DFT results

According to r2SCAN, of the electrons alone, at long wavelengths, ZnAl₂SiP₄ (Pmn2₁) has a linear birefringence of 0.051 and a n of 2.884.
At the r2SCAN, of the electrons alone, at long wavelengths level, AgTaOCl₄ (C2) shows a linear birefringence of 0.271 and a n of 2.045.
At the r2SCAN, of the electrons alone, at long wavelengths level, Th2GeN2Te2 (R-3m) shows a linear birefringence of 0.051 and a n of 3.559.
At the r2SCAN, of the electrons alone, at long wavelengths level, BeSO₄ (I4̄) shows a linear birefringence of 0.010 and a n of 1.544.
At the r2SCAN, of the electrons alone level, MoO2Cl2 (Cc) shows a linear birefringence of 0.085 and a n of 1.995.
At the r2SCAN, of the electrons alone level, YBi₂Se₄Cl (C2/m) shows a linear birefringence of 0.362 and a n of 3.014.
According to r2SCAN, of the electrons alone, at long wavelengths, Tl₂PbMo₂O₈ (R3̄m) has a linear birefringence of 0.060 and a n of 2.110.
According to r2SCAN, of the electrons alone, K₂PdBr₄ (P4/mmm) has a linear birefringence of 0.229 and a n of 1.752.